Compound  Symmetry  Theory  Remark  Result
K2Sc(CO3)(PO4)  P21/m  r²SCAN  -  calculated bandgap energy 5.03 eV
sodium terbium yttrium selenide Na2TbYSe4  P2/m  r2SCAN+rVV10  4f levels left out  energy above hull (E_hull) 0.0 meV atom⁻¹; crystallographic density Dx 5.02 g/cm3
cesium potassium telluride Cs2KTe3  Cmcm  r2SCAN+rVV10  -  shortest Te–Te bond length 3.03 Å; NN K–Te separation 3.49 Å; NN Cs–Te separation 3.71 Å
Fe7Co intermetallic  Im-3m  r²SCAN  -  plasma energy ħω_p 6.13 eV; rms electron group velocity at EF 4.65 ×10⁵ m/s; bulk resistivity × electron mean free path 8.59 ×10⁻¹⁶ Ω m²; current spin polarization 58 %